DFT results

[DFT (PBEsol)] beta-Y2Si2O7 (space group C2/m), La substituting for Y, 1 in 6: substitutional energy = 0.4 eV
[DFT (PBEsol)] Cs3RbK2Sb2 (space group P3m1) (remark: doubtful: the gap is so narrow that the bands may be inverted): electron effective mass m* = 0.15 mₑ
[r2SCAN meta-GGA] Ba₃Pt₇Pd₂ (space group C2/m, No. 12), neutral Pt monovacancy (7-fold site), supercell size: 36 atoms: DOS within ~0.4 eV of E_F = 0.503 states/eV per atom
[HSE06 hybrid DFT] BiInO₃ (space group Pnma, No. 62), In-site Al, on 1 of 8 sublattice sites: cell parameter a = 5.966 Å, lattice parameter b = 8.048 Å, unit-cell parameter c = 5.555 Å, mean distance between the dopant and its 6 nearest neighbours = 1.984 Å, volume change per atom = -2.432 %